| compound | space group | system | method | remark | result |
|---|---|---|---|---|---|
| La$_2$PbSnO$_6$ | R3, rhombohedral | - | PBEsol | - | theoretical E$_{gap}$ 2.6 eV |
| Sc$_3$RuGa$_2$Al$_2$Zn | Amm2, orthorhombic | - | r2SCAN | - | polycrystalline transverse sound velocity 3.269 km/s; Debye temperature from elastic wave velocities 417.3 K |
| beta-NaFeO2-type MgSiN$_2$ | - | Re$_{Mg}$ defect, 12.5% Re doping | r2SCAN+D3(BJ)-ATM | - | net spin magnetic moment per cell 1 Bohr magnetons |
| D022 NbAl3 | I4/mmm | (100) surface, 5.7 Å film | HSE06 | doubtful: it includes the strain energy of another functional's geometry | surface energy per unit area 2.2 J/m^2 |